Computed values

r2SCAN run on IrRuNi2 (space group I-4m2) finished: average interband ε₂ between 800 and 2500 nm = 68
r2SCAN run on NbTa2In2S6 (space group R32) finished: average interband ε₂ between 800 and 2500 nm = 2.1
r2SCAN+rVV10 run on GeS (space group Amm2) finished: average interband ε₂ between 800 and 2500 nm = 1.5
r2SCAN run on Rh2In2Ga (space group P4/mbm) finished: average interband ε₂ between 800 and 2500 nm = 14
r2SCAN run on Sc3Rh5Si2 (space group P4/mbm) finished: average interband ε₂ between 800 and 2500 nm = 31
r2SCAN run on Pd2LaSbAs (space group P4/nmm) finished: average interband ε₂ between 800 and 2500 nm = 34
r2SCAN run on NbTaC (space group Pnma) finished: average interband ε₂ between 800 and 2500 nm = 38
r2SCAN run on Fe2U3Si7 (space group Cmmm) finished: average interband ε₂ between 800 and 2500 nm = 35